DFT results

compound	space group	theory	net magnetization [μB/atom]
monoclinic Na3 Np1 Te6 Ti2	C2/m, monoclinic	r²SCAN+rVV10	0.50
cubic Mg24 Sc5	I-43m, cubic	r2SCAN	0.06